[r2SCAN on r2SCAN+rVV10 geometries] α-cristobalite SiO2(101) with 4.9 single silanols per nm², C atom (in C12H31MoN4; bonded to 3 H and C; C-C 1.54 Å; one of 3 alike) of the adsorbed product of the step O-H* + Mo(NtBu)2(NMe2)2 → O-Mo(NtBu)(NHtBu)(NMe2)2*, coverage 0.61 per nm² (remark: the product may have lower forms): Bader charge on C in the ground state = -0.01 e, Bader charge on C in the core-hole state, including the charge of the hole = -1.07 e, Bader electron gain ΔN of the adsorbate in response to core ionization (overestimates the transferred charge) = 0.11, range (max − min) of C 1s shifts over like atoms in the initial-state approximation = 0.08 eV
[r2SCAN on r2SCAN+rVV10 geometries] Ru(0001) with a quarter monolayer of atomic oxygen adsorbed at hcp hollows in a (2×2) arrangement, C atom (in C3H9AlN; bonded to 3 H and N; one of 3 alike) of reacted AlH3(NMe3) (split into C3H11AlN (on O and Ru) and H (on Ru)), coverage 0.99 per nm² (remark: other products may be lower; the hole is probably overscreened in this small cell): Bader charge on C in the core-hole state, including the charge of the hole = -0.82 e, Bader electron gain ΔN of the adsorbate in response to core ionization (overestimates the transferred charge) = 0.46